DFT results

Compound, Symmetry, Case, Method, Remark, Result
"Cu native-oxide surrogate, Cu₂O(100) with 5.6 bridging OH per square nanometer", -, "reaction OH* + H2 → H* + H2O, 1.43 nm² cell, gas at 10 Pa", transition-state theory on rev-vdW-DF2//r2SCAN+rVV10, r2SCAN+rVV10 missed its lab check on barriers, Arrhenius activation energy of the reaction from the adsorbed state (250 °C) 1.04 eV; log10 of the rate constant of the reaction from the adsorbed state in s⁻¹ (250 °C) 0.5; log10 of the reverse rate constant in s⁻¹ (250 °C) 10.2; log10 of the reaction probability per collision (250 °C) -12.0
reaction Ir(acac)2* + O* → Ir(acac)* + CH3C(O)2CHC(CH3)O* on Ir(211), -, acac: acetylacetonate, r2SCAN+rVV10//rev-vdW-DF2, this method puts whole depositions too far uphill, reaction energy (each species adsorbed separately) 0.80 eV
β-Si3N4, P63/m, "P on Si's site next to P on Si's site, charge +1, spin 1/2, about C1 symmetry, nucleus: N with 2 P at 1.58 to 2.08 Å and 1 Si at 1.73 Å, 2.08 Å from the atom with the most spin", r2SCAN on HSE06 geometries, this charge is never the stable one; in a test radical the isotropic part was over 25% off the all-electron value, isotropic ¹⁴N hyperfine coupling a 133 MHz; axial ¹⁴N hyperfine coupling b (A∥ = a + 2b) 8.33 MHz
Al₀.₆₇Sc₀.₃₃N in the wurtzite structure with 2.08% of its cations and 2.08% of its nitrogen atoms removed to form compensating vacancies, -, "stress-free, one quasi-random Al31Sc16N47 cell", DFT-PBEsol, -, static permittivity perpendicular to c (at fixed strain) 10.18; static permittivity along c (at fixed strain) 15.25
Ti(N(CH3)2)2(HCl)(NH)Cl adsorbed on N/Ti-terminated TiN(100), -, -, RPBE//rev-vdW-DF2, the same calculation in rev-vdW-DF2 missed its lab check, "formation energy (against Ti(s), CH4(g), NH3(g), HCl(g) and H2(g)) 1.39 eV"
"amorphous mixed oxide of indium, gallium and zinc in the atomic proportions 2:1:1", -, "O atom (neighbours Zn at 2.05 Å (which has 4 O), In at 2.15 Å (6 O), In at 2.17 Å (6 O), In at 2.20 Å (3 O); 3.39 Å from the defect) at an O vacancy (charge 0; the missing O was bonded to 1 In and 2 Ga; nearest metals In at 1.5 Å, Ga at 1.7 Å, Ga at 2.8 Å, Zn at 3.2 Å and Zn at 3.3 Å)", HSE06 ΔSCF on r2SCAN geometries, not checked against measurements; a learned potential made the glass, core-level O 1s binding-energy shift (relative to its element's mean in the defect-free film) -0.20 eV
SiI₄ on fluorinated α-Al₂O₃(0001) with 15.3 bridging F/nm², -, "coverage 0.73 per nm², intact", rev-vdW-DF2//r2SCAN+rVV10, not checked against measurements, adsorption energy (negative if bound) -0.38 eV
"a single Mo adatom at a close-packed step, with Sn in every second site of its edge, of Mo(110)", -, -, transition-state theory on RPBE with r2SCAN+rVV10's prefactor, "the same calculation in r2SCAN+rVV10 missed its lab check on barriers; the adatom is metastable, as it's lower once it enters or rearranges the surface; the added element's arrangement is assumed", rate per path of hopping along the step's foot (25 °C) 0.26 s⁻¹; rate per path of hopping along the step's foot (100 °C) 100 s⁻¹; rate per path of hopping along the step's foot (250 °C) 89000 s⁻¹; rate per path of hopping along the step's foot (400 °C) 3.9e+06 s⁻¹
Si vacancy near the interface of SiO₂ on the (0001) and (000-1) faces of 4H-SiC, -, "5.8 Å into the 4H-SiC from interface 1, the Si face, (0001), of 4H-SiC against SiO2, at a site bonded to 4 C, Fermi level at the VBM of 4H-SiC, against Si", DFT-HSE06, one site in one model; the defect moves or rebonds away from this site; not checked against measurements, formation energy (charge +2) 3.36 eV; formation energy (charge +1) 4.71 eV; formation energy (charge 0) 6.68 eV
GaN(000-1) with adsorbed H, -, "reaction H* + H* → H2(g) (recombinative desorption) at two neighbouring top atoms (N-H and N-H), H on three top atoms in four, 1.05 nm² cell", transition-state theory on rev-vdW-DF2//r2SCAN+rVV10, r2SCAN+rVV10 missed its lab check on barriers; a lower path may exist; a spin crossing wasn't calculated; an unconfirmed saddle; its electronic state is in doubt, log10 of the rate constant of crossing the barrier in s⁻¹ (700 °C) -10.1; log10 of the rate constant of crossing the barrier in s⁻¹ (900 °C) -5.8; log10 of the rate constant of crossing the barrier in s⁻¹ (1100 °C) -2.7
gas-phase reaction Al(iPr)Cl2 → AlHCl2 + propene, -, -, ωB97M-V//PBE0-D3(BJ), this method missed its lab check, activation enthalpy at 298 K (one step) 149.0 kJ/mol; Gibbs energy of activation at 298 K and 1 bar (one step) 153 kJ/mol; Gibbs energy of activation at 500 K and 1 bar (one step) 155 kJ/mol; Gibbs energy of activation at 700 K and 1 bar (one step) 158 kJ/mol
magnesium-doped tetragonal Hf₀.₅Zr₀.₅O₂ (space group P42/nmc) with Mg on 3.12% of its cation sites and compensating vacancies on 1.56% of its O sites, -, "clamped to the polar phase's (111) plane at +3% biaxial strain, in its own lowest orientation, one quasi-random Zr16Hf15MgO63 cell", DFT-r2SCAN, "the same calculation in r2SCAN+rVV10 missed its lab check; the tetragonal cell is distorted, and is tetragonal only on average", energy relative to the polar Pca21 film -4.0 meV per formula unit
amorphous phase of Si₄O₅N₂, -, "reaction Si-N + NH3 → Si-NH2 + H-N of one molecule with one Si-N bond, at one 1.81 Å bond picked for a low transition state, with the attacked Si bonded to 2 O and 2 N, and the leaving N to 3 Si at angles of 86° and 150° to the bond, with the molecule beside it, before it reacts", r2SCAN+rVV10, a learned potential made the glass; other bonds change too, distance from the attacked Si to the leaving N 1.80 Å; distance from the attacked Si to the molecule's N 5.07 Å; distance from the molecule's N to the transferred H 1.02 Å; distance from the leaving N to the transferred H 5.46 Å
a-HfO₂ with a surface OH coverage of 6.7 per nm², -, "reaction Ru(tmm)(CO)3 → Ru(tmm)(CO)2* + CO (Ru(tmm)(CO)3 = tricarbonyl(trimethylenemethane)ruthenium) at a full inhibitor layer of 3-hexyne (bound by hexyne + H* → C6H11*; 2.5 per nm²), less one molecule per cell,, 1.19 nm² cell", optB88-vdW//r2SCAN+rVV10, not checked against measurements; one patch of a glass that a learned potential made, "transition-state energy (relative to the separated reactants) 0.99 eV; activation barrier (from the adsorbed state) 2.00 eV; shift of the transition-state energy by the inhibitor (inhibited less uninhibited surface, each at its best site) 0.42 eV; reaction energy (from the separated reactants to the adsorbed products) 0.86 eV; reaction energy (from the separated reactants to the separated products) 0.95 eV"
"methyl-terminated amorphous SiO₂ with residual OH (2.8 Si-CH₃ and 1.4 OH per nm²), a model of SiOCH", -, "reaction O-H* + MoCp2H2 → O-MoH(C5H5)2* + H2 (MoCp2H2 = bis(cyclopentadienyl)dihydridomolybdenum), 1.45 nm² cell", rev-vdW-DF2//r2SCAN+rVV10, not checked against measurements; one patch of a glass that a learned potential made; the slab may have a lower form, reaction energy (from the separated reactants to the adsorbed products) -0.56 eV; reaction energy (from the separated reactants to the separated products) -0.49 eV; desorption energy of the gaseous product 0.07 eV
Ti(CH3NCH2) adsorbed on Si/Ti-terminated C54-TiSi2(131) (axes a < b < c), -, -, rev-vdW-DF2, -, shortest bond from adsorbate Ti to surface Si 2.38 Å; shortest bond from adsorbate Ti to surface Ti 2.93 Å; shortest bond from adsorbate N to surface Ti 2.08 Å; Ti-C bond length within the adsorbate 2.12 Å; longest C-H bond length within the adsorbate 1.11 Å; Ti-N bond length within the adsorbate 2.11 Å
NiSi, "Pnma, orthorhombic", "migration of the F interstitial, on the way F takes a site of Si and pushes that atom out", PBEsol on rescaled r2SCAN geometries, not checked against measurements, migration barrier for diffusion along [010] (without zero-point energy) 0.48 eV; migration barrier for diffusion along [010] (with zero-point energy from r2SCAN) 0.44 eV
AlSb, "F-43m, cubic", "Sn substitutional on Al (Sn_Al), charge +1, no free-carrier scattering, 1e20 defects/cm³", PBEsol (partly with r2SCAN force constants) + T-matrix and Boltzmann transport, the same calculation in r2SCAN missed its lab check on dopants that give free carriers, mean phonon-defect scattering rate from the mass change alone (0.5 THz) 0.053 ns⁻¹; mean phonon-defect scattering rate from the mass change alone (1 THz) 1.7 ns⁻¹; mean phonon-defect scattering rate from the mass change alone (1.5 THz) 35 ns⁻¹; mean phonon-defect scattering rate from the mass change alone (2 THz) 19 ns⁻¹; mean phonon-defect scattering rate from the mass change alone (3 THz) 5.1 ns⁻¹
Al/Ir-terminated IrAl(110) with adsorbed AlCl₂F, -, -, RPBE//rev-vdW-DF2, the same calculation in rev-vdW-DF2 missed its lab check on binding energies, harmonic free energy of adsorption at 10 Pa (200 °C) 0.02 eV; harmonic free energy of adsorption at 10 Pa (300 °C) 0.29 eV; harmonic free energy of adsorption at 10 Pa (400 °C) 0.55 eV
Σ55 (9-52)[11-2] symmetric tilt grain boundary in fcc Cu, -, -, LAK + Landauer transport, the same calculation in r2SCAN missed its lab check, specific resistance 0.113 fΩ m²; mean electron reflection probability 11.5 %; Landauer conductance per area 1.016 ×10¹⁵ S/m²
extra Ru atom in borosilicate glass with four B to 15 Si, -, mean over cells' lowest sites, PBEsol on r2SCAN geometries, not checked against measurements; the glass is a bond-switching model, transition level above valence band (+1/0) 2.43 eV; transition level above valence band (0/-1) 3.54 eV
wz-Al₀.₆₇Sc₀.₃₃N with a cation-site Y concentration of 16.7%, -, "stress-free, one quasi-random Al24Sc16Y8N48 cell", DFT (LDA), the same calculation in r2SCAN+rVV10 missed its lab check, electromechanical coupling kt² 33.1 %
bare NiAl(110) surface, -, "C atom (bonded to F, and to 2 Ni and 2 Al of the surface) of intact adsorbed CF, coverage 1.08 per nm²", r2SCAN on r2SCAN+rVV10 geometries, "at best metastable, as a reacted form is lower", "Bader charge of C (ground state) -0.66 e; Bader charge of C (with the core hole, counting its charge) -0.92 e; adsorbate's gain of Bader electrons with the core hole (which overstates the charge transfer) 1.01"
wurtzite CoO(0001) with 5.7 bridging OH per nm² (a model of cobalt's native oxide), -, "tetrakis(dimethylamido)hafnium adsorbed on a full inhibitor layer of acetic acid (bound by AcOH + OH* → C2H3O2* + H2O; 5.7 per nm²), less one molecule per cell,, 1.40 nm² cell", r2SCAN+rVV10, not checked against measurements, molecular adsorption energy (negative if bound) -0.83 eV